Simulation summary

bare zinc-blende ZnS(110), surface Zn atom (bonded to 3 S, and to O of the adsorbate; 0.3 Å below the adsorbate-free surface's top heavy atom; one of 2 alike) beside intact adsorbed MoO2Cl2, coverage 0.82 × 10¹⁴ cm⁻² / r2SCAN+rVV10 / shortest Zn–S bond: 2.27 Å / maximum Zn–S bond length: 2.32 Å / d(Zn–O_ads): 2.18 Å